amorphous In-Ga oxide (In:Ga = 3:1), In atom (neighbours O at 2.02, 2.11, 2.12 and 2.18 Å; nearest metal Ga at 3.12 Å; 2.41 Å from the defect) at an O vacancy (charge +1; the missing O was bonded to 3 In; nearest metals In at 2.1 Å, In at 2.3 Å, In at 2.4 Å, In at 2.8 Å and Ga at 3.7 Å) by r²SCAN (remark: not checked against measurements; a learned potential made the glass; it may ionize in a larger cell; this method's Ga and In couplings were 30 to 70% too small in two measured radicals; the isotropic part lacks core polarization; this form is never the stable one in HSE06) → isotropic part of the ¹¹⁵In hyperfine tensor 415 MHz, ¹¹⁵In A-tensor principal value (smallest by absolute value) 405 MHz, principal hyperfine parameter Aii of ¹¹⁵In (second largest in magnitude) 406 MHz, ¹¹⁵In A-tensor principal value (largest by absolute value) 435 MHz